{"formula": "amorphous InGaZnO4 with a low mass density of 4.75 g cm⁻³", "case": "O atom (bonded to 1 In and 2 Zn; 2.31 Å from the defect) at an O vacancy (charge +2; the missing O was bonded to 1 In and 1 Ga; nearest metals In at 2.4 Å, Ga at 2.5 Å, In at 3.0 Å, Ga at 3.3 Å and Zn at 3.3 Å)", "xc": "DFT-r2SCAN", "remark": "not checked against measurements; a learned potential made the glass; includes a lasting rearrangement of the glass; without the cell's charged background, about 0.2 eV higher per unit of positive charge; with the core hole its sign may differ", "initial-state O 1s binding-energy shift (relative to its element's mean in the defect-free film) [eV]": 0.46, "initial-state O 1s binding-energy shift (relative to the same atom without the defect) [eV]": 0.37}
{"formula": "amorphous mixed oxide of indium, gallium and zinc in the atomic proportions 2:1:2", "case": "O atom (neighbours Zn at 2.00 Å (which has 4 O), Zn at 2.02 Å (4 O), In at 2.18 Å (5 O), In at 2.25 Å (6 O); 2.7 Å from the defect) at an O vacancy (charge 0; the missing O was bonded to 2 Ga and 1 Zn; nearest metals Ga at 1.4 Å, Ga at 1.7 Å, Zn at 2.0 Å, Zn at 3.0 Å and In at 3.2 Å)", "xc": "DFT-r2SCAN", "remark": "not checked against measurements; a learned potential made the glass; with the core hole its sign may differ", "initial-state O 1s binding-energy shift (relative to its element's mean in the defect-free film) [eV]": 0.27, "initial-state O 1s binding-energy shift (relative to the same atom without the defect) [eV]": 0.19}